With HSE06 (relaxed in HSE06) + transition-state theory with r2SCAN prefactors, we obtain for O vacancy in low-density a-InGaZnO4 (density 4.75 g/cm³) (sample-averaged) (remark: a learned potential made the glass; not checked against measurements) a log10 of the defect's diffusivity in cm²/s (at 100 °C, Fermi level at the conduction band minimum, with trapping at charge 0) of -28.9, a log10 of the defect's diffusivity in cm²/s (at 200 °C, Fermi level at the conduction band minimum, with trapping at charge 0) of -23.0, a log10 of the defect's diffusivity in cm²/s (at 300 °C, Fermi level at the conduction band minimum, with trapping at charge 0) of -19.1 and a log10 of the defect's diffusivity in cm²/s (at 400 °C, Fermi level at the conduction band minimum, with trapping at charge 0) of -16.4.